First-principles data

[DFT-HSE06] TaAg3S3Te in R3m: calculated band gap = 2.56 eV
[MGGAC] TiNbVBi in I4/mmm, -1% biaxial strain in the (100) plane: density of states within about 0.2 eV of the Fermi level = 0.706 states/eV per atom
[DFT-PBEsol] Sr2Ag2AsPO8 in Amm2, -2% uniaxial strain along [010]: energy relative to the unstrained cell = 1.754 meV/atom, uniaxial stress, positive in tension = -1.927 GPa
[EAM (force field)] Pt3Ag2Cu in P-3m1, -2% uniaxial strain along [11-20]: volume = 14.5 Å³/atom